First-principles data

Q: What does r2SCAN, from the Fermi surface give for HfMo2Al4 (space group I4/mmm)?
A: The average plasma frequency ω_p is 3.29 eV.

Task: estimate the r2SCAN result for Zr₈O₃N₂ (space group C2/m).
Answer: elongation of the Wulff shape 1.02, flatness of the minimum-surface-energy crystal shape 1.087, area fraction of the dominant facet family in the Wulff shape 19 %, mean surface energy of the equilibrium morphology 1.79 J/m2, formation energy of a 5 nm nanoparticle -1.722 eV per atom and sphericity of the equilibrium crystal shape 0.95

Task: estimate the r2SCAN+rVV10 result for KZnAsO₄ (space group I4̄).
Answer: D_calc 3.44 g/cm³, energy relative to the most stable decomposition products 57 meV/atom and atomisation energy per atom 4.15 eV per atom

Task: estimate the OFR2 result for L12 Pd₃Au.
Answer: mean atomic volume 15.2 A^3/atom